AMSET without the carriers' screening of phonons (r2SCAN's bands fitted to HSE06's, with spin-orbit coupling) predicts that GaNbI8 (C2/m) (temperature: 600, bands: hse06, carriers: holes, doping: 19) has a thermoelectric power from AMSET for 10¹⁹ holes/cm³ at 600 K of 454 μV K⁻¹, a peak thermoelectric power factor (PF) for holes calculated with AMSET at 600 K of 1.0 μW/(cm K²), a peak thermoelectric power factor (PF) for holes along the most favorable axis calculated with AMSET at 600 K of 1.3 μW/(cm K²), an AMSET peak σS² along the most favorable axis divided by σS² along the least favorable axis at equal p-type doping and 600 K of 1.8 and a peak p-type ZT at 600 K with an assumed lattice thermal conductivity of 0.06.